First-principles data

1. F on O's site in amorphous InGaZnO4, at an O site originally bonded to Ga at 1.81 Å, Zn at 2.00 Å, In at 2.10 Å: DD-PBE0 (remark: a learned potential made the glass; not checked against measurements; one site in one model; includes a lasting rearrangement of the glass) transition level below conduction band (+1/-1) -0.41 eV